Relaxed structures from a DFT study of SiH2I2 adsorbed on Si-terminated PtSi(011) (axes b < a < c) precovered with 5.1 F per nm²

They can include metastable forms and reference structures, such as a clean host or a free molecule. Learned potentials proposed many of the starting structures, and made any amorphous part.

A slab (F8H2I2Pt48Si49), relaxed in rev-vdW-DF2 with the first 48 atoms held:
109
Lattice="13.2958 0 0 -5.9615 11.8844 0 0 0 27.5" pbc="T T F"
Si 6.135 1.099 6
Si 12.101 1.52 6
Si 1.321 4.07 6
Si 7.286 4.491 6
Si -3.494 7.041 6
Si 2.472 7.462 6
Si 4.988 10.012 6
Si -2.342 10.433 6
Pt 3.877 0.831 6.859
Pt 8.06 2.352 6.859
Pt -0.938 3.802 6.859
Pt 3.245 5.323 6.859
Pt 7.544 6.773 6.859
Pt -1.569 8.294 6.859
Pt 2.729 9.744 6.859
Pt 6.912 11.265 6.859
Pt 10.164 0.376 7.21
Pt 1.167 1.826 7.21
Pt 5.35 3.347 7.21
Pt 9.648 4.797 7.21
Pt 0.535 6.318 7.21
Pt 4.834 7.768 7.21
Pt -4.279 9.289 7.21
Pt 0.019 10.739 7.21
Si 7.906 0.108 8.069
Si 10.422 2.658 8.069
Si 3.091 3.079 8.069
Si 5.607 5.629 8.069
Si -1.723 6.051 8.069
Si 0.793 8.601 8.069
Si 6.758 9.022 8.069
Si -4.021 11.572 8.069
Si 4.608 0.151 9.099
Si 7.124 2.701 9.099
Si -0.206 3.122 9.099
Si 2.31 5.672 9.099
Si 8.275 6.093 9.099
Si -2.505 8.643 9.099
Si 3.461 9.065 9.099
Si 5.977 11.615 9.099
Pt 0.567 0.984 9.958
Pt 4.866 2.433 9.958
Pt 9.049 3.955 9.958
Pt 0.051 5.405 9.958
Pt 4.234 6.926 9.958
Pt 8.533 8.376 9.958
Pt -0.58 9.897 9.958
Pt 3.719 11.347 9.958
Pt 6.939 0.466 10.269
Pt 11.178 1.954 10.269
Pt 2.123 3.44 10.273
Pt 6.361 4.926 10.267
Pt -2.689 6.41 10.27
Pt 1.548 7.896 10.271
Pt 5.79 9.382 10.272
Pt -3.268 10.868 10.27
Si 2.849 1.297 11.077
Si 8.935 1.643 11.075
Si -1.961 4.266 11.075
Si 4.118 4.617 11.079
Si 6.516 7.239 11.077
Si -0.691 7.583 11.081
Si 1.708 10.206 11.082
Si 7.786 10.557 11.081
Si -0.452 1.204 12.291
Si 5.517 1.617 12.285
Si 8.027 4.175 12.284
Si 0.709 4.591 12.295
Si 3.208 7.148 12.297
Si 9.188 7.565 12.287
Si -1.606 10.119 12.285
Si 4.375 10.532 12.294
Pt 10.496 0.958 13.067
Pt 1.536 2.382 13.082
Pt 5.684 3.924 13.061
Pt 10.014 5.354 13.066
Pt 0.863 6.899 13.09
Pt 5.201 8.322 13.079
Pt -3.95 9.869 13.075
Pt 0.387 11.299 13.068
Pt 3.564 0.413 13.162
Pt 7.824 1.892 13.16
Pt -1.248 3.387 13.165
Pt 3.015 4.857 13.174
Pt 7.238 6.357 13.162
Pt -1.804 7.834 13.168
Pt 2.421 9.337 13.181
Pt 6.679 10.804 13.172
Si 1.3 0.143 14.111
Si 3.793 2.706 14.105
Si 9.779 3.114 14.101
Si -1.046 5.679 14.102
Si 4.977 6.076 14.098
Si 7.45 8.653 14.108
Si 0.142 9.072 14.098
Si 2.636 11.637 14.105
F 1.049 0.274 15.689
F 4.076 2.488 15.668
F 9.524 3.249 15.678
F -0.846 5.504 15.687
F 4.758 6.179 15.682
F 7.686 8.481 15.685
F -0.118 9.203 15.679
F 2.862 11.521 15.687
H 1.595 6.814 15.757
Si 1.695 6.87 17.246
I 3.322 8.633 17.753
H 0.402 7.225 17.883
I 2.362 4.636 17.988

A slab (F8H2I2Pt48Si49), relaxed in rev-vdW-DF2 with the first 48 atoms held:
109
Lattice="13.2958 0 0 -5.9615 11.8844 0 0 0 27.5" pbc="T T F"
Si 6.135 1.099 6
Si 12.101 1.52 6
Si 1.321 4.07 6
Si 7.286 4.491 6
Si -3.494 7.041 6
Si 2.472 7.462 6
Si 4.988 10.012 6
Si -2.342 10.433 6
Pt 3.877 0.831 6.859
Pt 8.06 2.352 6.859
Pt -0.938 3.802 6.859
Pt 3.245 5.323 6.859
Pt 7.544 6.773 6.859
Pt -1.569 8.294 6.859
Pt 2.729 9.744 6.859
Pt 6.912 11.265 6.859
Pt 10.164 0.376 7.21
Pt 1.167 1.826 7.21
Pt 5.35 3.347 7.21
Pt 9.648 4.797 7.21
Pt 0.535 6.318 7.21
Pt 4.834 7.768 7.21
Pt -4.279 9.289 7.21
Pt 0.019 10.739 7.21
Si 7.906 0.108 8.069
Si 10.422 2.658 8.069
Si 3.091 3.079 8.069
Si 5.607 5.629 8.069
Si -1.723 6.051 8.069
Si 0.793 8.601 8.069
Si 6.758 9.022 8.069
Si -4.021 11.572 8.069
Si 4.608 0.151 9.099
Si 7.124 2.701 9.099
Si -0.206 3.122 9.099
Si 2.31 5.672 9.099
Si 8.275 6.093 9.099
Si -2.505 8.643 9.099
Si 3.461 9.065 9.099
Si 5.977 11.615 9.099
Pt 0.567 0.984 9.958
Pt 4.866 2.433 9.958
Pt 9.049 3.955 9.958
Pt 0.051 5.405 9.958
Pt 4.234 6.926 9.958
Pt 8.533 8.376 9.958
Pt -0.58 9.897 9.958
Pt 3.719 11.347 9.958
Pt 6.936 0.471 10.271
Pt 11.175 1.955 10.269
Pt 2.127 3.434 10.271
Pt 6.365 4.925 10.269
Pt -2.691 6.412 10.273
Pt 1.54 7.897 10.265
Pt 5.792 9.38 10.264
Pt -3.264 10.867 10.273
Si 2.856 1.29 11.092
Si 8.933 1.645 11.08
Si -1.964 4.268 11.073
Si 4.122 4.614 11.072
Si 6.525 7.236 11.074
Si -0.706 7.592 11.096
Si 1.701 10.21 11.068
Si 7.791 10.556 11.073
Si -0.451 1.206 12.285
Si 5.524 1.62 12.296
Si 8.034 4.179 12.291
Si 0.708 4.582 12.28
Si 3.215 7.141 12.277
Si 9.2 7.562 12.299
Si -1.606 10.123 12.304
Si 4.376 10.542 12.281
Pt 5.201 8.326 13.05
Pt 10.496 0.959 13.074
Pt 1.54 2.382 13.072
Pt 5.686 3.932 13.067
Pt 10.026 5.357 13.08
Pt 0.873 6.895 13.052
Pt 2.434 9.325 13.146
Pt -3.95 9.868 13.085
Pt 0.394 11.295 13.074
Pt 3.572 0.423 13.199
Pt 7.829 1.894 13.173
Pt -1.248 3.381 13.157
Pt 3.012 4.863 13.159
Pt 7.24 6.361 13.167
Pt -1.788 7.841 13.215
Pt 6.675 10.806 13.154
Si 1.291 0.146 14.108
Si 3.787 2.731 14.102
Si 9.786 3.116 14.109
Si -1.007 5.667 14.099
Si 4.97 6.09 14.096
Si 7.43 8.66 14.094
Si 0.19 9.052 14.095
Si 2.642 11.625 14.102
F 0.984 0.291 15.676
F 4.014 2.631 15.69
F 9.536 3.253 15.688
F -0.708 5.435 15.658
F 4.71 6.229 15.673
F 7.556 8.512 15.685
F 0.09 9.149 15.694
F 2.875 11.44 15.678
I -2.825 7.86 17.142
I -1.631 11.744 17.286
Si -1.531 9.548 18.377
H -0.118 9.107 18.46
H -2.155 9.676 19.718

A slab (F8H2I2Pt48Si49), relaxed in rev-vdW-DF2 with the first 48 atoms held:
109
Lattice="13.2958 0 0 -5.9615 11.8844 0 0 0 27.5" pbc="T T F"
Si 6.135 1.099 6
Si 12.101 1.52 6
Si 1.321 4.07 6
Si 7.286 4.491 6
Si -3.494 7.041 6
Si 2.472 7.462 6
Si 4.988 10.012 6
Si -2.342 10.433 6
Pt 3.877 0.831 6.859
Pt 8.06 2.352 6.859
Pt -0.938 3.802 6.859
Pt 3.245 5.323 6.859
Pt 7.544 6.773 6.859
Pt -1.569 8.294 6.859
Pt 2.729 9.744 6.859
Pt 6.912 11.265 6.859
Pt 10.164 0.376 7.21
Pt 1.167 1.826 7.21
Pt 5.35 3.347 7.21
Pt 9.648 4.797 7.21
Pt 0.535 6.318 7.21
Pt 4.834 7.768 7.21
Pt -4.279 9.289 7.21
Pt 0.019 10.739 7.21
Si 7.906 0.108 8.069
Si 10.422 2.658 8.069
Si 3.091 3.079 8.069
Si 5.607 5.629 8.069
Si -1.723 6.051 8.069
Si 0.793 8.601 8.069
Si 6.758 9.022 8.069
Si -4.021 11.572 8.069
Si 4.608 0.151 9.099
Si 7.124 2.701 9.099
Si -0.206 3.122 9.099
Si 2.31 5.672 9.099
Si 8.275 6.093 9.099
Si -2.505 8.643 9.099
Si 3.461 9.065 9.099
Si 5.977 11.615 9.099
Pt 0.567 0.984 9.958
Pt 4.866 2.433 9.958
Pt 9.049 3.955 9.958
Pt 0.051 5.405 9.958
Pt 4.234 6.926 9.958
Pt 8.533 8.376 9.958
Pt -0.58 9.897 9.958
Pt 3.719 11.347 9.958
Pt 6.944 0.456 10.274
Pt 11.18 1.956 10.267
Pt 2.122 3.439 10.271
Pt 6.358 4.927 10.264
Pt -2.691 6.409 10.265
Pt 1.55 7.897 10.27
Pt 5.788 9.384 10.269
Pt -3.268 10.871 10.273
Si 2.85 1.298 11.081
Si 8.935 1.643 11.068
Si -1.961 4.267 11.073
Si 4.111 4.621 11.081
Si 6.514 7.241 11.07
Si -0.695 7.59 11.067
Si 1.716 10.196 11.117
Si 7.785 10.559 11.08
Si -0.449 1.209 12.29
Si 5.512 1.614 12.28
Si 8.031 4.18 12.276
Si 0.711 4.597 12.29
Si 3.202 7.165 12.3
Si 9.184 7.574 12.282
Si -1.609 10.13 12.282
Si 4.375 10.538 12.305
Pt 5.684 3.925 13.046
Pt 10.497 0.972 13.057
Pt 1.535 2.392 13.079
Pt 10.015 5.359 13.062
Pt 7.246 6.358 13.149
Pt 0.858 6.913 13.065
Pt -1.815 7.836 13.148
Pt 5.204 8.325 13.075
Pt -3.95 9.878 13.078
Pt 0.386 11.302 13.079
Pt 3.562 0.423 13.175
Pt 7.816 1.903 13.15
Pt -1.244 3.394 13.165
Pt 3.013 4.874 13.183
Pt 6.679 10.808 13.172
Pt 2.424 9.355 13.254
Si 1.298 0.151 14.113
Si 3.789 2.72 14.106
Si 9.779 3.124 14.095
Si -1.039 5.69 14.087
Si 4.996 6.07 14.083
Si 7.453 8.658 14.105
Si 0.112 9.07 14.097
Si 2.637 11.678 14.109
F 1.037 0.287 15.69
F 4.032 2.563 15.684
F 9.523 3.251 15.673
F -0.819 5.531 15.673
F 4.864 6.113 15.683
F 7.686 8.475 15.681
F -0.236 9.193 15.661
F 2.882 11.645 15.697
H 2.067 5.734 15.919
I 3.033 8.687 16.82
Si 2.072 6.442 17.233
H 0.705 6.659 17.765
I 3.38 5.16 18.84

A slab (F8H2I2Pt48Si49), relaxed in rev-vdW-DF2 with the first 48 atoms held:
109
Lattice="13.2958 0 0 -5.9615 11.8844 0 0 0 27.5" pbc="T T F"
Si 6.135 1.099 6
Si 12.101 1.52 6
Si 1.321 4.07 6
Si 7.286 4.491 6
Si -3.494 7.041 6
Si 2.472 7.462 6
Si 4.988 10.012 6
Si -2.342 10.433 6
Pt 3.877 0.831 6.859
Pt 8.06 2.352 6.859
Pt -0.938 3.802 6.859
Pt 3.245 5.323 6.859
Pt 7.544 6.773 6.859
Pt -1.569 8.294 6.859
Pt 2.729 9.744 6.859
Pt 6.912 11.265 6.859
Pt 10.164 0.376 7.21
Pt 1.167 1.826 7.21
Pt 5.35 3.347 7.21
Pt 9.648 4.797 7.21
Pt 0.535 6.318 7.21
Pt 4.834 7.768 7.21
Pt -4.279 9.289 7.21
Pt 0.019 10.739 7.21
Si 7.906 0.108 8.069
Si 10.422 2.658 8.069
Si 3.091 3.079 8.069
Si 5.607 5.629 8.069
Si -1.723 6.051 8.069
Si 0.793 8.601 8.069
Si 6.758 9.022 8.069
Si -4.021 11.572 8.069
Si 4.608 0.151 9.099
Si 7.124 2.701 9.099
Si -0.206 3.122 9.099
Si 2.31 5.672 9.099
Si 8.275 6.093 9.099
Si -2.505 8.643 9.099
Si 3.461 9.065 9.099
Si 5.977 11.615 9.099
Pt 0.567 0.984 9.958
Pt 4.866 2.433 9.958
Pt 9.049 3.955 9.958
Pt 0.051 5.405 9.958
Pt 4.234 6.926 9.958
Pt 8.533 8.376 9.958
Pt -0.58 9.897 9.958
Pt 3.719 11.347 9.958
Pt 6.933 0.472 10.266
Pt 11.172 1.959 10.274
Pt 2.133 3.421 10.273
Pt 6.367 4.929 10.268
Pt -2.693 6.412 10.273
Pt 1.543 7.898 10.261
Pt 5.79 9.379 10.264
Pt -3.263 10.868 10.269
Si 2.873 1.274 11.142
Si 8.928 1.648 11.079
Si -1.967 4.271 11.081
Si 4.121 4.615 11.062
Si 6.521 7.239 11.076
Si -0.704 7.595 11.08
Si 1.699 10.213 11.065
Si 7.786 10.562 11.062
Si -0.473 1.224 12.271
Si 5.52 1.633 12.311
Si 8.029 4.186 12.291
Si 0.687 4.593 12.275
Si 3.218 7.161 12.272
Si 9.191 7.575 12.293
Si -1.623 10.144 12.302
Si 4.368 10.545 12.277
Pt 0.867 6.903 13.043
Pt 10.489 0.969 13.076
Pt 1.525 2.398 13.068
Pt 5.678 3.955 13.056
Pt 2.99 4.888 13.134
Pt 10.011 5.367 13.085
Pt 5.203 8.335 13.067
Pt 2.426 9.33 13.146
Pt -3.958 9.898 13.059
Pt 6.659 10.81 13.142
Pt 0.384 11.298 13.06
Pt 7.822 1.898 13.176
Pt -1.26 3.399 13.177
Pt 7.239 6.375 13.174
Pt -1.807 7.848 13.178
Pt 3.575 0.466 13.316
Si 1.228 0.174 14.077
Si 3.768 2.803 14.112
Si 9.774 3.126 14.115
Si -1.029 5.7 14.105
Si 4.96 6.102 14.093
Si 7.448 8.672 14.097
Si 0.172 9.041 14.085
Si 2.643 11.624 14.083
F 0.889 0.297 15.645
F 3.979 2.854 15.707
F 9.504 3.248 15.695
F -0.775 5.535 15.681
F 4.694 6.221 15.671
F 7.686 8.527 15.679
F 0.055 9.076 15.687
F 2.861 11.448 15.669
H 6.617 1.57 16
I -1.932 11.579 16.509
Si 6.081 0.92 17.229
H 1.026 11.772 17.787
I 5.583 2.596 18.919

A slab (F8H2I2Pt48Si49), relaxed in rev-vdW-DF2 with the first 48 atoms held:
109
Lattice="13.2958 0 0 -5.9615 11.8844 0 0 0 27.5" pbc="T T F"
Si 6.135 1.099 6
Si 12.101 1.52 6
Si 1.321 4.07 6
Si 7.286 4.491 6
Si -3.494 7.041 6
Si 2.472 7.462 6
Si 4.988 10.012 6
Si -2.342 10.433 6
Pt 3.877 0.831 6.859
Pt 8.06 2.352 6.859
Pt -0.938 3.802 6.859
Pt 3.245 5.323 6.859
Pt 7.544 6.773 6.859
Pt -1.569 8.294 6.859
Pt 2.729 9.744 6.859
Pt 6.912 11.265 6.859
Pt 10.164 0.376 7.21
Pt 1.167 1.826 7.21
Pt 5.35 3.347 7.21
Pt 9.648 4.797 7.21
Pt 0.535 6.318 7.21
Pt 4.834 7.768 7.21
Pt -4.279 9.289 7.21
Pt 0.019 10.739 7.21
Si 7.906 0.108 8.069
Si 10.422 2.658 8.069
Si 3.091 3.079 8.069
Si 5.607 5.629 8.069
Si -1.723 6.051 8.069
Si 0.793 8.601 8.069
Si 6.758 9.022 8.069
Si -4.021 11.572 8.069
Si 4.608 0.151 9.099
Si 7.124 2.701 9.099
Si -0.206 3.122 9.099
Si 2.31 5.672 9.099
Si 8.275 6.093 9.099
Si -2.505 8.643 9.099
Si 3.461 9.065 9.099
Si 5.977 11.615 9.099
Pt 0.567 0.984 9.958
Pt 4.866 2.433 9.958
Pt 9.049 3.955 9.958
Pt 0.051 5.405 9.958
Pt 4.234 6.926 9.958
Pt 8.533 8.376 9.958
Pt -0.58 9.897 9.958
Pt 3.719 11.347 9.958
Pt 6.936 0.468 10.27
Pt 11.177 1.956 10.27
Pt 2.125 3.439 10.268
Pt 6.363 4.926 10.272
Pt -2.691 6.411 10.275
Pt 1.546 7.897 10.264
Pt 5.792 9.379 10.266
Pt -3.265 10.867 10.274
Si 2.853 1.295 11.079
Si 8.933 1.645 11.074
Si -1.967 4.269 11.082
Si 4.121 4.614 11.078
Si 6.523 7.236 11.079
Si -0.698 7.589 11.082
Si 1.702 10.209 11.073
Si 7.791 10.553 11.077
Si -0.455 1.211 12.283
Si 5.518 1.618 12.291
Si 8.028 4.178 12.293
Si 0.707 4.59 12.285
Si 3.214 7.141 12.284
Si 9.193 7.561 12.3
Si -1.609 10.116 12.297
Si 4.372 10.534 12.283
Pt 10.495 0.956 13.065
Pt 1.538 2.389 13.062
Pt 5.683 3.925 13.077
Pt 10.017 5.35 13.096
Pt 0.872 6.9 13.054
Pt 5.201 8.325 13.057
Pt -3.955 9.867 13.092
Pt 0.386 11.292 13.072
Pt 3.564 0.416 13.174
Pt 7.824 1.887 13.161
Pt -1.248 3.388 13.169
Pt 3.015 4.859 13.168
Pt 7.236 6.36 13.175
Pt -1.798 7.832 13.183
Pt 2.425 9.327 13.156
Pt 6.674 10.808 13.157
Si 1.287 0.156 14.095
Si 3.785 2.713 14.108
Si 9.781 3.101 14.104
Si -1.013 5.681 14.105
Si 4.968 6.087 14.104
Si 7.432 8.662 14.106
Si 0.166 9.052 14.1
Si 2.638 11.623 14.099
F 0.994 0.338 15.663
F 4.01 2.542 15.687
F 9.51 3.183 15.683
F -0.699 5.498 15.668
F 4.71 6.228 15.681
F 7.572 8.533 15.695
F -0.011 9.159 15.69
F 2.872 11.453 15.676
I 9.474 6.144 17.384
I -2.952 10.123 17.41
H -0.949 7.589 17.769
Si -2.325 7.897 18.231
H -2.433 7.908 19.711
